Formula & Space group & Case & Method & Remark & Magnetic moment [μB/atom] \\
\hline
Ce₂Ni₂Sn & Immm, No. 71 & - & LDA & - & 0.05 \\
LiFeN & Pmn2₁, No. 31 & (100) surface, 7.1-Å-thick slab & N12 & - & 0.19 \\
Fe₂CoNi₃ & Cmmm, No. 65 & (100) surface, 6.9-Å-thick slab & PBEsol & - & 1.51 \\
CrSnO₄ & I4̄m2, No. 119 & - & HISS & - & 0.33 \\
Fe₃As & P6₃/mmc, No. 194 & (0001) surface, 6.3-Å-thick slab & HSE06 & - & 2.29 \\
NiCu3Al & R3m & (11-20) surface, 9.1 Å film & MS1 & - & 0.13 \\
DyRuAsO & P4/nmm, No. 129 & - & HSE06 & - & 1.25 \\
Sc₃MnAl₃Si₂ & P6̄2m, No. 189 & (101̄0) surface, 22.8-Å-thick slab & HSE06 & not the ground state & 0.31 \\
ErSCl & Pmmn, No. 59 & two-dimensional (2D) nanosheet, thickness 1 layer & HSE06+D3(BJ) & - & 1.00 \\
neodymium tritelluride & Cmcm, No. 63 & - & LDA+U & doubtful: the run may have ended in a false, metastable or unconverged electronic or spin state & 0.82 \\
Fe12CoNiPt2 & I4/mmm & - & LDA & - & 2.22 \\
NbMnFeAl & F-43m & (110) surface, 10.4 Å film & LDA & - & 0.39 \\